Simulation summary

Compound  System  Functional  Remark  Bond dissociation energy (BDE) at 0 K [eV]
gas-phase dimer dissociation [LiF]2 → 2 LiF  -  ωB97M-V//ωB97X-D3(BJ)  not checked against measurements  2.56
F atom loss from gaseous C<sub>5</sub>F<sub>12</sub> to form CF<sub>3</sub>CF<sub>2</sub>CF<sub>2</sub>CF<sub>2</sub>CF<sub>2</sub>  parent molecule: perfluoropentane  ωB97M-V//ωB97X-D3(BJ)  not checked against measurements  5.31
gas-phase dissociation RhCp(OH2) → RhCp + H2O  -  B2GP-PLYP-D3(BJ)//ωB97X-D3(BJ)  not checked against measurements  0.57
unimolecular gas-phase decomposition of Pt(CO)<sub>3</sub>(PH<sub>3</sub>) to Pt(CO)<sub>3</sub> + PH<sub>3</sub>  -  B2GP-PLYP-D3(BJ)//ωB97X-D3(BJ)  not checked against measurements  0.83